First-principles data

Calculations on the gas-phase reaction SbH2Et → SbH + C2H6 with PBE0-D3(BJ) yield a magnitude of the transition state's imaginary frequency of 1169 cm-1, a Sb-H distance in the transition state (breaking bond) of 1.762 Å, a Sb-C distance in the transition state (breaking bond) of 2.451 Å and a C-H distance in the transition state (forming bond) of 1.471 Å.

Calculations on the gas-phase reaction Li(OEt) → Li(OH) + C2H4 with PBE0-D3(BJ) yield a magnitude of the transition state's imaginary frequency of 1124 cm-1, a C-H distance in the transition state (breaking bond) of 1.649 Å, a O-C distance in the transition state (breaking bond) of 1.509 Å and a O-H distance in the transition state (forming bond) of 1.097 Å.

Calculations on the gas-phase reaction GeCl3(NiPr2) → GeHCl3 + iPrN=CMe2 with PBE0-D3(BJ) yield a magnitude of the transition state's imaginary frequency of 783 cm-1, a C-H distance in the transition state (breaking bond) of 1.779 Å, a Ge-N distance in the transition state (breaking bond) of 1.923 Å and a Ge-H distance in the transition state (forming bond) of 1.687 Å.

Calculations on the gas-phase reaction Sn(NEt2)4 → SnH(NEt2)3 + EtN=CHMe with PBE0-D3(BJ) yield a magnitude of the transition state's imaginary frequency of 760 cm-1, a C-H distance in the transition state (breaking bond) of 1.783 Å, a Sn-N distance in the transition state (breaking bond) of 2.227 Å and a Sn-H distance in the transition state (forming bond) of 1.987 Å.

Calculations on the gas-phase reaction P(OEt)3 → P(OH)(OEt)2 + C2H4 with PBE0-D3(BJ) yield a magnitude of the transition state's imaginary frequency of 1607 cm-1, a C-H distance in the transition state (breaking bond) of 1.291 Å, a O-C distance in the transition state (breaking bond) of 2.093 Å and a O-H distance in the transition state (forming bond) of 1.397 Å.

With PBE0-D3(BJ), we obtain for the gas-phase reaction TiCl3(OiPr) → TiCl3(OH) + propene a magnitude of the transition state's imaginary frequency of 682 cm-1, a C-H distance in the transition state (breaking bond) of 1.179 Å, a O-C distance in the transition state (breaking bond) of 2.454 Å and a O-H distance in the transition state (forming bond) of 1.682 Å.

Calculations on the gas-phase reaction Ga(OEt)3 + H2S → Ga(OEt)2(SH) + EtOH with PBE0-D3(BJ) yield a magnitude of the transition state's imaginary frequency of 490 cm-1, a S-H distance in the transition state (breaking bond) of 1.480 Å, a Ga-O distance in the transition state (breaking bond) of 1.873 Å, a O-H distance in the transition state (forming bond) of 1.464 Å and a Ga-S distance in the transition state (forming bond) of 2.486 Å.

Calculations on the gas-phase reaction Co(MeCp)(cod) + NH3 → Co(NH2)(cod) + MeCpH (cod: 1,5-cyclooctadiene) with PBE0-D3(BJ) yield a magnitude of the transition state's imaginary frequency of 578 cm-1, a N-H distance in the transition state (breaking bond) of 1.628 Å, a Co-C distance in the transition state (breaking bond) of 3.401 Å, a C-H distance in the transition state (forming bond) of 1.213 Å and a Co-N distance in the transition state (forming bond) of 1.880 Å.

Calculations on the gas-phase reaction Ti(NEt2)4 + H2O → Ti(NEt2)3(OH) + HNEt2 with PBE0-D3(BJ) yield a magnitude of the transition state's imaginary frequency of 580 cm-1, a O-H distance in the transition state (breaking bond) of 1.122 Å, a Ti-N distance in the transition state (breaking bond) of 2.138 Å, a N-H distance in the transition state (forming bond) of 1.383 Å and a Ti-O distance in the transition state (forming bond) of 2.296 Å.

With PBE0-D3(BJ), we obtain for the gas-phase reaction GeH3(SMe) → GeH2 + MeSH a magnitude of the transition state's imaginary frequency of 1002 cm-1, a Ge-H distance in the transition state (breaking bond) of 1.630 Å, a Ge-S distance in the transition state (breaking bond) of 2.475 Å and a S-H distance in the transition state (forming bond) of 1.719 Å.

Calculations on the gas-phase reaction ZrCl3(OEt) → ZrHCl3 + MeCHO with PBE0-D3(BJ) yield a magnitude of the transition state's imaginary frequency of 104 cm-1, a C-H distance in the transition state (breaking bond) of 2.359 Å, a Zr-O distance in the transition state (breaking bond) of 2.246 Å and a Zr-H distance in the transition state (forming bond) of 1.864 Å.

Calculations on the gas-phase reaction Pb(OEt)2 → Pb(OH)(OEt) + C2H4 with PBE0-D3(BJ) yield a magnitude of the transition state's imaginary frequency of 1240 cm-1, a C-H distance in the transition state (breaking bond) of 1.625 Å, a O-C distance in the transition state (breaking bond) of 1.616 Å and a O-H distance in the transition state (forming bond) of 1.106 Å.